r²SCAN+rVV10 run on Bi2TeSeI2 (Pm) finished: mean net atomic charge of Bi from Bader analysis = 1.02 e, mean net atomic charge of Te from Bader analysis = -0.43 e, mean net atomic charge of Se from Bader analysis = -0.70 e, mean net atomic charge of I from Bader analysis = -0.46 e
r²SCAN+rVV10 run on triclinic C18H14MnN8O4 (P-1, triclinic) finished: mean net atomic charge of Mn from Bader analysis = 1.62 e, mean net atomic charge of C from Bader analysis = 0.61 e, mean net atomic charge of O from Bader analysis = -1.20 e, mean net atomic charge of N from Bader analysis = -1.35 e, mean net atomic charge of H from Bader analysis = 0.22 e
r²SCAN+rVV10 run on Fr2As2P (Fmmm) finished: mean net atomic charge of Fr from Bader analysis = 0.75 e, mean net atomic charge of As from Bader analysis = -0.44 e, mean net atomic charge of P from Bader analysis = -0.62 e
r2SCAN meta-GGA run on SrRu2Ga3 (Cmcm) finished: mean net atomic charge of Sr from Bader analysis = 1.37 e, mean net atomic charge of Ru from Bader analysis = -0.75 e, mean net atomic charge of Ga from Bader analysis = 0.04 e
r2SCAN meta-GGA run on Pt2Cu3Zn (Cmmm) finished: mean net atomic charge of Pt from Bader analysis = -0.62 e, mean net atomic charge of Cu from Bader analysis = 0.25 e, mean net atomic charge of Zn from Bader analysis = 0.51 e
r2SCAN meta-GGA run on orthorhombic ordered CuGa0.5Al0.5 (Pmmn, orthorhombic) finished: mean net atomic charge of Cu from Bader analysis = -0.52 e, mean net atomic charge of Ga from Bader analysis = -0.37 e, mean net atomic charge of Al from Bader analysis = 1.42 e
r2SCAN meta-GGA run on LaAuGa (C2/m) finished: mean net atomic charge of La from Bader analysis = 1.57 e, mean net atomic charge of Au from Bader analysis = -1.22 e, mean net atomic charge of Ga from Bader analysis = -0.34 e
r2SCAN meta-GGA run on BaZn4 (I4/mmm) finished: mean net atomic charge of Ba from Bader analysis = 1.23 e, mean net atomic charge of Zn from Bader analysis = -0.31 e